Calculated properties

crystal & space group & system & functional & remark & result \\
\hline
Bi4Te3Se3 & R3m & - & HSE06 + spin-orbit coupling & - & Seebeck coefficient S$_a$ of the undoped material at 300 K 3 μV K⁻¹; Seebeck coefficient S$_a$ of the undoped material at 600 K -18 μV K⁻¹; Seebeck coefficient S$_a$ of the undoped material at 900 K -36 μV K⁻¹; Seebeck coefficient along c at zero doping and T = 600 K 314 μV K⁻¹; Seebeck coefficient along c at zero doping and T = 900 K 288 μV K⁻¹ \\
YAg/CdZnTe$_2$(001) interface & - & - & r2SCAN & - & interface energy E$_{int}$ -0.94 J m-2 \\
C$_{16}$H$_{20}$Br$_6$N$_6$O$_2$Re & P$\bar{1}$, No. 2 & - & r2SCAN + spin-orbit coupling & - & magnetocrystalline anisotropy K 0.30 MJ/m³; anisotropy energy E$_{ani}$ 1.2 meV per magnetic atom \\
P21/m V2O5(001) on R-3 CrGeTe3(0001) & - & - & r2SCAN+rVV10 with HSE06 band edges & - & valence band step from CrGeTe$_3$ to V$_2$O$_5$ -2.62 eV; conduction band step from CrGeTe$_3$ to V$_2$O$_5$ -0.34 eV \\
Nb2RhAu & P4/mmm & - & r2SCAN & - & principal EFG component V$_{zz}$ at the Au site -23.1 ×10²¹ V/m²; EFG asymmetry parameter η at the Au site 0.00; size of the Au NMR quadrupolar coupling C$_Q$ 306 MHz; highest pure quadrupole resonance frequency of gold 153 MHz \\
Pd$_3$PtAg & C2/m, No. 12 & - & r2SCAN + spin-orbit coupling & - & orbital magnetic moment of platinum with spins along [−0.37 0 1] 0.122 Bohr magnetons \\
wurtzite ZnO & P63mc & Mn on Zn's site, in the growth that favours it most & r2SCAN with HSE06 band edges & - & defect formation energy E^f for a mid-gap Fermi level -0.04 eV \\
Cu$_{38}$Pt$_{29}$Y$_{21}$Zr$_{12}$ glass & - & - & r2SCAN & a learned potential made the glass; the density missed its lab check & mean coordination by solid-angle shells 11.533; mean bond length by solid-angle shells 2.893 Å \\
Cu$_3$VTe$_3$S & R3m, No. 160 & - & HSE06 + spin-orbit coupling & - & undoped electrical conductivity over relaxation time along the a axis at 600 K 0.00071 ×10¹⁸ per Ω m s; undoped electrical conductivity over relaxation time along the a axis at 900 K 0.031 ×10¹⁸ per Ω m s; σ$_c$/τ (undoped, 600 K) 0.00039 ×10¹⁸ per Ω m s; σ$_c$/τ (undoped, 900 K) 0.018 ×10¹⁸ per Ω m s \\
Ir$_2$CrAl & I4/mmm, No. 139 & iridium-193 Mössbauer spectra & r2SCAN & - & quadrupole splitting ΔE$_Q$ of Ir 2.73 mm/s; principal EFG component V$_{zz}$ at the Ir site 17.7 ×10²¹ V/m²; EFG asymmetry parameter η at the Ir site 0.01 \\
Ag$_3$In$_2$GaSe$_6$ & C2, No. 5 & - & r2SCAN+rVV10 and r2SCAN & - & polaron effective mass m$_p$* (holes) 0.37 m_0 \\
V$_2$Se$_3$ & C2/c, No. 15 & - & r2SCAN + spin-orbit coupling & - & magnetocrystalline anisotropy K 0.071 MJ/m³; anisotropy energy E$_{ani}$ 0.022 meV per magnetic atom; μ₀H_a 0.38 T; magnetic hardness parameter κ 0.64; BH_max limit 43 kJ/m³ \\
Ti$_4$MnFe$_3$ & P4/mmm, No. 123 & - & r2SCAN & - & mean spins by Hirshfeld partitioning (Mn) 1.22 μB \\
NiPtBi4 & P2/m & - & r2SCAN+rVV10 & - & principal EFG component V$_{zz}$ at the Pt site -6.12 ×10²¹ V/m²; EFG asymmetry parameter η at the Pt site 0.51 \\
Ta$_5$W$_4$Ir & P4/mmm, No. 123 & iridium-193 Mössbauer spectra & r2SCAN & - & quadrupole splitting ΔE$_Q$ of Ir -3.96 mm/s; principal EFG component V$_{zz}$ at the Ir site -25.6 ×10²¹ V/m²; EFG asymmetry parameter η at the Ir site 0.00 \\
Ta$_3$MnRu$_4$ & Pmmm, No. 47 & - & r2SCAN + spin-orbit coupling & - & magnetocrystalline anisotropy K 0.37 MJ/m³; anisotropy energy E$_{ani}$ 0.28 meV per magnetic atom \\
Pd$_2$Pt & P$\bar{3}$m1, No. 164 & - & r2SCAN & - & quadratic spin-wave dispersion coefficient 548 meV Å²; A$_{exch}$ 5.2 pJ/m \\
Hf2Fe3Ge & P63/mmc & - & r2SCAN + spin-orbit coupling & - & magnetocrystalline anisotropy K -1.42 MJ/m³; anisotropy energy E$_{ani}$ -0.26 meV per magnetic atom \\
apatite calcium fluoride phosphate & - & 300 K & r2SCAN & - & percent 4-phonon contribution to τ⁻¹ of heat-carrying phonons 13; wave-like tunneling share of κ$_L$ in percent 41 \\
CsAgMnSe$_2$ & I$\bar{4}$m2, No. 119 & - & r2SCAN & - & smallest spin wave velocity 0.06 km s⁻¹ \\
Mg$_6$IrZn$_{12}$ & R$\bar{3}$, No. 148 & iridium-193 Mössbauer spectra & r2SCAN & - & quadrupole splitting ΔE$_Q$ of Ir -1.39 mm/s; principal EFG component V$_{zz}$ at the Ir site -9.03 ×10²¹ V/m²; EFG asymmetry parameter η at the Ir site 0.00 \\
theta-Al2O3 & C2/m & Si on Al's site next to a vacancy of O & r2SCAN & Si_Al–v_O(+3) is lower with its parts further apart & metastable trap level E$_t$ − E$_v$ (+3/+2) 2.10 eV \\
HgMn$_3$O$_7$ & R$\bar{3}$, No. 148 & - & r2SCAN+U & - & size of the Mn NMR quadrupolar coupling C$_Q$ 13.8 MHz; highest pure quadrupole resonance frequency of manganese 3.71 MHz \\
ZrMn$_2$C$_2$ & P$\bar{3}$m1, No. 164 & - & r2SCAN + spin-orbit coupling & - & orbital moment of Mn for c-axis magnetisation 0.007 Bohr magnetons; local orbital moment on Mn for spin quantisation along the a axis 0.015 Bohr magnetons \\
IrAl3 & P63/mmc & 193Ir Mössbauer spectrum & r2SCAN & - & quadrupole splitting ΔE$_Q$ of Ir 1.68 mm/s; principal EFG component V$_{zz}$ at the Ir site 10.9 ×10²¹ V/m²; EFG asymmetry parameter η at the Ir site 0.00 \\
Nb2MnRh3 & Cmmm & - & r2SCAN + spin-orbit coupling & - & orbital moment of Mn for c-axis magnetisation 0.011 Bohr magnetons; local orbital moment on Nb for spin quantisation along the a axis -0.008 Bohr magnetons; local orbital moment on Mn for spin quantisation along the a axis 0.013 Bohr magnetons \\
Zr$_2$MoO$_6$ & P$\bar{1}$, No. 2 & - & r2SCAN+U shifted to the HSE06 gap & - & direct absorption coefficient at 589 nm 7.6 per μm \\
Ga$_3$Al$_2$P$_3$S$_3$ & Pmm2, No. 25 & Al vacancy & HSE06 & further charges may be stable & trap level E$_t$ − E$_v$ (-2/-3) 2.03 eV; trap depth E$_c$ − E$_t$ (-2/-3) 0.64 eV \\
Amm2 BaTiO3(010) on Pnma GdScO3(001) & - & - & r2SCAN+rVV10 & - & interfacial dipole shift 0.08 eV \\
monolayer InSe on Al(110) & - & - & r2SCAN+rVV10 & - & vacuum level change (sheet-covered minus bare surface) 0.268 eV \\
La$_2$AuGaAl$_6$ & P4mm, No. 99 & gold-197 Mössbauer spectra & r2SCAN & - & quadrupole splitting ΔE$_Q$ of Au 0.03 mm/s \\
Ta2Sb5S12 & C2/m & - & r2SCAN+rVV10 & - & stiffness coefficient c$_{25}$ 0.3 GPa \\